Computed values

formula	space group	case	functional	remark	result
aqueous-phase scission of the aluminum–nitrogen bond in Al(NH2)2(NH3)-NHAl(NH2)2(NH3) (a molecular model for AlN) by H3PO4	-	3 further explicit waters, etchant at 1 mol/L, a path on which the metal first binds the new group	r2SCAN-D4/SMD//B3LYP-D4	this method missed its lab check; the metal has fewer neighbors than in many solids, so may react far more easily than its film; the metal may hold too few waters; ωB97M-V's barriers on metals are below measured ones; forms with a further bridge, which can be much lower, were left out	Δ‡G at 25 °C (greatest increase from the reactants or any preceding local minimum) 59.5 kJ mol⁻¹; log10(k_Eyring/s⁻¹) per bond at 25 °C with 1 mol/L etchant 2.4
a-InGaO (In:Ga = 3:1)	-	In atom (bonded to 6 O at 2.03 to 2.51 Å), defect-free, quenched sample 7	HSE06 on r2SCAN geometries	such values missed their lab check, which had only other elements; a learned potential made the glass; the sign means little, as η is near 1	¹¹⁵In nuclear quadrupole coupling constant (C_Q) -365 MHz
a-GaZnO (Ga:Zn = 1:1)	-	Ga atom (bonded to 5 O at 1.83 to 2.22 Å), defect-free, quenched sample 7	HSE06 on r2SCAN geometries	such values missed their lab check; a learned potential made the glass	C_Q(⁷¹Ga) 23.7 MHz
hydroxylated monoclinic HfO2(001) surface (7.6 bridging OH/nm²)	-	surface Hf atom (bonded to 6 O, and to Cl of the adsorbate; 1.1 Å below the adsorbate-free surface's top heavy atom) beside the adsorbed product of the step O-H* + Si2Cl6 → O-Si(SiCl3)Cl2* + HCl (SiCl3 = trichlorosilyl), coverage 0.95 per nm²	HSE06 ΔSCF on r2SCAN+rVV10 geometries	its lab check passed, but had no case like this; its calibration, in a metal, may not carry over; the product may have lower forms; less sure for a transition metal in a compound	Hf 4f7/2 binding energy (referenced to the vacuum level of the adsorbate-free surface, calibrated to one measured line) 21.28 eV
(0001)-oriented beta-Si3N4 with surface concentrations of 6.0 NH2/nm2 and 6.0 NH/nm2	-	reaction N-H* + Zr(MeCp)2Me(OMe) → N-Zr(MeCp)2(OMe)* + CH4 (first ligand exchange), 1.50 nm² cell	r2SCAN+rVV10	-	TS bond length of the new H-C bond 1.45 Å; TS bond length of the new Zr-N bond 2.30 Å; TS bond length of the scissile N-H bond 1.30 Å; TS bond length of the scissile Zr-C bond 2.56 Å; imaginary wavenumber of the transition state (lower limit) 1255 cm-1
Ag	Fm-3m	in tension along [100], other stresses relaxed	r2SCAN	-	strain energy at 1% tensile strain 0.2 meV per atom; strain energy at 2.5% tensile strain 1.5 meV per atom; strain energy at 5% tensile strain 6.4 meV per atom; strain energy at 7.5% tensile strain 15.2 meV per atom; strain energy at 10% tensile strain 27.7 meV per atom
amorphous In-Ga-Zn oxide (In:Ga:Zn = 2:3:1)	-	O atom (neighbours Ga at 1.87 Å (which has 6 O), In at 2.08 Å (6 O), In at 2.12 Å (5 O); 3.84 Å from the defect) at an O vacancy (charge +2; the missing O was bonded to 2 In and 2 Zn; nearest metals In at 1.8 Å, Zn at 2.0 Å, Zn at 2.3 Å, In at 3.0 Å and Ga at 3.3 Å), 1 eV broadening, energy scale calibrated to ZnO's measured peak	r2SCAN with a full core hole	such values missed their lab check; a learned potential made the glass	O K-edge absorption onset at a cross section of 0.25 Mb 531.69 eV; spectral centroid Ec of the oxygen K-edge absorption in the range 528 to 548 eV 538.70 eV; X-ray absorption peak energy Ep (O K edge, 1st of 3 peaks) 533.1 eV; absorption peak position E_peak at the O K edge (peak 2 of 3) 539.4 eV; energy of the 3rd of 3 peaks in the O K-edge XAS spectrum 546.4 eV
zincblende AlN with 8.33% of the anion sites occupied by As	-	stress-free, Al48N44As4 cell	r2SCAN+rVV10	not checked against measurements	a-axis length 4.463 Å
InAs (F-43m) with Sn on 3.12% of the As sites (5.6×10²⁰ cm⁻³)	-	periodic array of neutral dopants, at the undoped r2SCAN+rVV10 lattice, no spin-orbit coupling	TASK on r2SCAN geometries	not checked against measurements	EV − EF (undoped host with the same number of holes in jellium) 0.187 eV
a-InZnO (In:Zn = 1:3)	-	O atom (bonded to 2 In and 2 Zn; 3.32 Å from the defect) at an O vacancy (charge +2; the missing O was bonded to 1 In and 3 Zn; nearest metals Zn at 2.1 Å, Zn at 2.1 Å, In at 2.5 Å, Zn at 2.8 Å and In at 3.3 Å)	r2SCAN	not checked against measurements; a learned potential made the glass; without the cell's charged background, about 0.2 eV higher per unit of positive charge; with the core hole its sign may differ	ΔEB(O 1s, initial state) with respect to the pristine-film O average 0.00 eV; initial-state oxygen 1s core-electron binding energy minus that of the same atom without the defect -0.01 eV
free-standing (001) slab of polar orthorhombic (Pca21) ZrO2 with 6 cation layers	-	polar axis c, 1×2 cell, with 2 × (OH⁻ added on the positive face and H⁺ added on the negative face), doped with 2 Gd for Zr and 1 O vacancy per 53 Å² cell, dopants in the outermost cation layer at the polarization's negative face	r2SCAN on r2SCAN+rVV10 geometries	not checked against measurements; includes a lasting rearrangement of the host; sensitive to the arrangement of H	change in vacuum-level offset upon doping (positive-polarization face minus negative-polarization face) -0.82 eV
amorphous 1:3:6 indium-gallium-zinc oxide	-	O atom (bonded to 2 Ga and 2 Zn; 3.70 Å from the defect) at an O vacancy (charge +2; the missing O was bonded to 1 Ga and 3 Zn; nearest metals Zn at 2.0 Å, Zn at 2.5 Å, Zn at 2.8 Å, Zn at 2.8 Å and Ga at 3.0 Å)	r2SCAN	not checked against measurements; a learned potential made the glass; includes a lasting rearrangement of the glass; without the cell's charged background, about 0.2 eV higher per unit of positive charge; with the core hole its sign may differ	ΔEB(O 1s, initial state) with respect to the pristine-film O average 0.39 eV; initial-state oxygen 1s core-electron binding energy minus that of the same atom without the defect -0.33 eV